Calculated properties

LiZn₂BS₄ (space group Pmn2₁) by r2SCAN => density 3.31 g/cm³, energy above competing phases 11 meV/atom, cohesive energy 3.76 eV/atom
Y₂RuRhB₄ (space group P2₁/m) by PBE => density 7.02 g/cm³, energy above competing phases 30 meV/atom, cohesive energy 6.39 eV/atom, states at Fermi level 0.48 per eV per atom
NaCl-type strontium oxide by optB86b-vdW => density 5.03 g/cm³, energy above competing phases -812 meV/atom [experiment: density 5.009 g/cm³ (rock salt, polycrystal)]
marcasite-type iron diphosphide (space group Pnnm) by r2SCAN => density 5.18 g/cm³, energy above competing phases -37 meV/atom, cohesive energy 4.25 eV/atom [experiment: density 5.12 g/cm³ (X-ray)]
Na2LiAuTe2 (space group Ibam) by r²SCAN+rVV10 => density 4.95 g/cm³, energy above competing phases 44 meV/atom, cohesive energy 2.95 eV/atom
In₂Ga₃Se₃ (space group P3̄) by r²SCAN+rVV10 => density 5.44 g/cm³, energy above competing phases 50 meV/atom, cohesive energy 3.27 eV/atom, states at Fermi level 0.13 per eV per atom
KCu₂TaS₄ (space group P2) by r²SCAN+rVV10 => density 4.03 g/cm³, energy above competing phases 15 meV/atom, cohesive energy 4.70 eV/atom
NiAs-type barium oxide by r²SCAN+rVV10 => density 6.11 g/cm³, cohesive energy 5.25 eV/atom [experiment: BaO (rock salt, Fm-3m): density 5.992 g/cm³ (298 K, X-ray density), cohesive energy 235 kcal/mol]